Calculated properties

Compound, Symmetry, System, Functional, Remark, Result, lab value
B19 IrMo, -, -, DFT (PBEsol), -, calculated VBM–CBM gap 0.00 eV, "band gap = 0 eV (a metal, no gap)"
AlAu2Mg, Fm-3m, -, DFT (LDA), -, calculated VBM–CBM gap 0.00 eV, -
Cu2TlCsBr3Cl, P1, +1.2% (001) biaxial strain, DD-RSH-CAM+SOC, -, calculated E_g (direct) 5.163 eV, -
NbSrNO2, P4mm, -, DFT (r2SCAN), -, bulk elastic modulus 92 GPa, -
Ga4PAs2Sb, I-4, -3% [110] uniaxial strain, DFT (PBEsol), -, softest optical mode frequency at q = 0 (negative if unstable) 68.21 cm⁻¹, -
PtTeBr2, P21/m, -, SCAN+rVV10, -, average electron effective mass 0.44 mₑ, -
Hf4N, Pm-3m, "-2.25% strain along [001], no Poisson relaxation", SCAN+rVV10, -, calculated VBM–CBM gap 0.00 eV, -
Pb2Ge2STe3, R3m, +3.6% biaxial (0001) strain at constant perpendicular cell length, PET-OMat-S (machine-learned potential), -, ΔE vs. the undeformed cell 18.60 meV atom⁻¹; ⟨σ_∥⟩ (tension positive) 2.550 GPa, -
GaTlLi2S4, I-4, -, DFT (PBEsol), -, softest optical mode frequency at q = 0 (negative if unstable) 75.17 cm⁻¹; one-third of the trace of the high-frequency dielectric tensor 5.842; long-wavelength refractive index n_∞ averaged over polarisation directions 2.417; refractive index difference n_e − n_o 0.100, -
PtAgMo, I4mm, -, PET-OMAD-S (machine-learned potential), -, E_form 0.01 eV/atom, -
Ni2LaCaSi4, Amm2, +2% (100) biaxial strain, DFT (PBEsol), -, volume per atom 17.4 Å3/atom, -
Sc2Ba2P2N, I4/mmm, -, DFT (PBEsol), -, bulk elastic modulus 26 GPa, -
In3S, R-3m, -, DFT (PBEsol), -, ρλ product along [001] 12.64 10⁻¹⁶ Ω m², -
Ga5PAsSb3, R3m, -, DFT (PBEsol), -, softest optical mode frequency at q = 0 (negative if unstable) 34.87 cm⁻¹, -
Ti2C, P-31m, on the lattice of W2C, DFT (PBEsol), doubtful, resistivity ρ at 300 K 257.2 uOhm cm, -
Zr4CN, Cmmm, -, PET-OMAD-S (machine-learned potential), without LO-TO splitting, highest Γ-point phonon frequency 590 cm⁻¹, -
Ba2As2O7, Imma, -, SevenNet-l3i5 (machine-learned potential), -, bulk elastic modulus 123 GPa, -
Ni3Zn2Si, R-3m, -, DFT (PBEsol), -, c33 326.9 GPa; c44 78.53 GPa; Hill-averaged Poisson ratio 0.301; polycrystalline longitudinal sound velocity 5.970 km s⁻¹; aggregate shear-wave velocity V_S 3.184 km s⁻¹; Debye temperature derived from elastic moduli 464.3 K, -
BaMg2Sb2O8, R-3, on the lattice of BaMg2As2O8, N12, -, calculated VBM–CBM gap 2.50 eV, -
Co2WB4, Immm, -, hybrid DFT (HSE06), -, softest optical mode frequency at q = 0 (negative if unstable) 147.7 cm⁻¹, -
Be3HgS3Se, R3m, -1% [11-20] uniaxial strain, hybrid DFT (HSE06), -, calculated VBM–CBM gap 2.16 eV, -
CuAsS, P-3m1, same cell size and shape as CuAsSe, hybrid DFT (HSE06), -, softest optical mode frequency at q = 0 (negative if unstable) 54.63 cm⁻¹, -
Cd3Zn3Te5Se, Cm, -, SCAN0, -, calculated VBM–CBM gap 2.10 eV, -
NiMg, P4/mmm, -, DFT (LDA), without LO-TO splitting, highest Γ-point phonon frequency 302 cm⁻¹, -
In6Sb2Se3S, Amm2, -, TM, -, "near-Fermi-level density of states (DOS, window half-width ≈ 0.4 eV) 0.327 states/eV per atom", -
ordered GaP0.75Sb0.25, Amm2, -, LC-ωPBE, -, calculated VBM–CBM gap 5.44 eV, -
ZnAuNi2, Cmmm, -, PET-OMat-S (machine-learned potential), -, volume per atom 13.3 Å3/atom, -
VTa5, Cmmm, -, MS-PBEl, -, "near-Fermi-level density of states (DOS, window half-width ≈ 0.2 eV) 1.445 states/eV per atom", -
Sn3TaS5Te2Se, Pm, -, r2SCAN+rVV10, -, volume per atom 25.9 Å3/atom, -
Pd2KP2, I4/mmm, -, hybrid DFT (HSE06), -, calculated VBM–CBM gap 0.00 eV, -
SnAg5, C2, -, r2SCAN+SOC, doubtful: it includes the strain energy of another functional's geometry, E_form 0.02 eV/atom, -
Cs5F4Br, C2/m, -, DFT (r2SCAN), without LO-TO splitting, highest Γ-point phonon frequency 200 cm⁻¹, -